{"formula": "InGaAl4Sb6", "sg": "P3m1", "case": "+1.6% biaxial strain in the (0001) plane, other dimensions held", "xc": "PET-OMat-S (machine-learned potential)", "strain-induced change in total energy [meV/atom]": 5.273, "average in-plane stress (tensile positive) [GPa]": 1.645}
{"formula": "Ge2SbScTe5", "sg": "P3m1", "case": "+1.2% biaxial strain in the (0001) plane", "xc": "DFT (LDA)", "strain-induced change in total energy [meV/atom]": 2.277, "average in-plane stress (tensile positive) [GPa]": 1.082}
{"formula": "AlGa7P3As5", "sg": "Cm", "case": "-0.8% biaxial strain parallel to (001)", "xc": "DFT-PBEsol", "strain-induced change in total energy [meV/atom]": 1.470, "average in-plane stress (tensile positive) [GPa]": -1.117}
{"formula": "α-quartz SiO2", "case": "-0.5% biaxial strain parallel to (0001)", "xc": "DFT (LDA)", "strain-induced change in total energy [meV/atom]": 0.332, "average in-plane stress (tensile positive) [GPa]": -0.437}
{"formula": "Sn3CuAu2", "sg": "P6_3/mcm", "case": "(0001) biaxial strain, ε∥ = +3%, ε⊥ = 0", "xc": "PET-MAD-S 1.6 (machine-learned potential)", "strain-induced change in total energy [meV/atom]": 18.29, "average in-plane stress (tensile positive) [GPa]": 4.158}
{"formula": "Ruddlesden-Popper Sr2TiO4", "sg": "I4/mmm", "case": "+2% biaxial strain in the (110) plane", "xc": "DFT-PBEsol", "strain-induced change in total energy [meV/atom]": 8.330, "average in-plane stress (tensile positive) [GPa]": 5.003}
{"formula": "Bi3SbTe6", "sg": "Pm", "case": "-1.2% axial strain in the [100] direction", "xc": "r2SCAN+D3(BJ)", "strain-induced change in total energy [meV/atom]": 0.820, "σ (uniaxial, tension positive) [GPa]": -0.616}
{"formula": "Al6P5As", "sg": "P3m1", "case": "-1% biaxial strain parallel to (0001)", "xc": "DFT (LDA)", "strain-induced change in total energy [meV/atom]": 2.475, "average in-plane stress (tensile positive) [GPa]": -1.970}
{"formula": "RbO3Cl", "sg": "R3m", "case": "+1.6% uniaxial strain along [1-100], other dimensions held", "xc": "DFT-PBE", "strain-induced change in total energy [meV/atom]": 0.113, "σ (uniaxial, tension positive) [GPa]": 0.455}
{"formula": "VTi2HfO8", "sg": "Pmmm", "case": "+1% axial strain in the [001] direction", "xc": "MACE-MPA-0 (machine-learned potential)", "strain-induced change in total energy [meV/atom]": 1.217, "σ (uniaxial, tension positive) [GPa]": 3.450}
{"formula": "Co7Ge2Si2", "sg": "P3m1", "case": "(10-10) biaxial strain, ε∥ = +2%, ε⊥ = 0", "xc": "DFT (LDA)", "remark": "doubtful", "strain-induced change in total energy [meV/atom]": 12.86}
{"formula": "PtRuMn6N2", "sg": "P4/mmm", "case": "+0.75% biaxial strain parallel to (001)", "xc": "MACE-MPA-0 (machine-learned potential)", "strain-induced change in total energy [meV/atom]": 1.058, "average in-plane stress (tensile positive) [GPa]": 1.944}